Simulation summary

compound & system & method & remark & result \\
\hline
gaseous LaCp2H & name: bis(cyclopentadienyl)hydridolanthanum & ωB97M-V//ωB97X-D3(BJ) & - & change in the cation's energy on relaxing from the neutral's geometry (the cation is rearranged) -1.58 eV; change in the anion's energy on relaxing from the neutral's geometry -0.08 eV \\
gaseous Ru(CO)(tBu-dad) & name: carbonyl(1,4-di-tert-butyl-1,4-diazabutadiene)ruthenium & ωB97M-V//ωB97X-D3(BJ) & a ground state's spin is unsure & change in the cation's energy on relaxing from the neutral's geometry (the cation is rearranged) -0.57 eV; change in the anion's energy on relaxing from the neutral's geometry -0.61 eV \\
gaseous P(NHMe)3 & name: tris(methylamino)phosphine & ωB97M-V//ωB97X-D3(BJ) & - & change in the cation's energy on relaxing from the neutral's geometry -0.82 eV \\
gaseous La(SiMe3)Cl2 & name: dichloro(trimethylsilyl)lanthanum & ωB97M-V//ωB97X-D3(BJ) & - & change in the cation's energy on relaxing from the neutral's geometry -0.82 eV; change in the anion's energy on relaxing from the neutral's geometry (the anion is rearranged) -0.43 eV \\
gaseous As(NH2)(OtBu)2 & name: aminobis(tert-butoxy)arsine & ωB97M-V//ωB97X-D3(BJ) & - & change in the cation's energy on relaxing from the neutral's geometry -0.61 eV \\
gaseous NbCl5(C2H4) & name: pentachloro(ethylene)niobium & ωB97M-V//ωB97X-D3(BJ) & - & change in the cation's energy on relaxing from the neutral's geometry (the cation is rearranged) -1.35 eV; change in the anion's energy on relaxing from the neutral's geometry -0.45 eV \\
gaseous Zr(vinyl)(NMe2)3 & name: tris(dimethylamido)(vinyl)zirconium & ωB97M-V//ωB97X-D3(BJ) & - & change in the cation's energy on relaxing from the neutral's geometry (the cation is rearranged) -0.93 eV \\
gaseous InCl2(iPr-amd) & name: dichloro(N,N'-diisopropylacetamidinato)indium & ωB97M-V//ωB97X-D3(BJ) & - & change in the cation's energy on relaxing from the neutral's geometry -0.33 eV \\
gaseous WF5(NiPr2) & name: (diisopropylamido)pentafluorotungsten & ωB97M-V//ωB97X-D3(BJ) & the ion is at best metastable & change in the cation's energy on relaxing from the neutral's geometry -0.87 eV \\